DFT results

Calculations on a shorted capacitor of polar (Pca21) Hf0.5Zr0.5O2 (001) on Ti-ended TiN(111) and under Au(111) (8 cation planes thick, ordered alloy, rock-salt TiN and fcc Au strained to fit the film, abrupt single-domain model, polarization counted from cubic fluorite, polarized away from the top interface, at the interface that the polarization points toward) with r2SCAN+rVV10 (remark: not checked against measurements; the film became distorted at an interface; the film reconstructed here) yield an areal density of contacts from the film's O to the electrode's Ti of 22.7 per nm², a shortest length of contacts from the film's O to the electrode's Ti of 2.08 Å, a mean length of contacts from the film's O to the electrode's Ti of 2.18 Å, an areal density of contacts from the film's Hf to the electrode's Ti of 11.4 per nm², a shortest length of contacts from the film's Hf to the electrode's Ti of 2.87 Å and a mean length of contacts from the film's Hf to the electrode's Ti of 3.21 Å. With r2SCAN+rVV10, we obtain for the TiN/o-Hf0.5Zr0.5O2/TiN stack in short circuit ((001)-oriented Pca2_1 film, Ti-terminated (111) electrodes) (8 cation planes thick, ordered alloy, rock-salt TiN strained to fit the film, abrupt single-domain model, polarization counted from cubic fluorite, with Sc in place of all the outermost cations and 1/2 O removed for each outermost cation at its top interface, polarized away from the top interface, at the interface that the polarization points away from) (remark: not checked against measurements; the film became distorted at an interface; the film reconstructed here) an areal density of contacts from the film's O to the electrode's Ti of 15.1 per nm², a shortest length of contacts from the film's O to the electrode's Ti of 2.03 Å, a mean length of contacts from the film's O to the electrode's Ti of 2.12 Å, an areal density of contacts from the film's Sc to the electrode's Ti of 24.0 per nm², a shortest length of contacts from the film's Sc to the electrode's Ti of 2.94 Å and a mean length of contacts from the film's Sc to the electrode's Ti of 3.40 Å.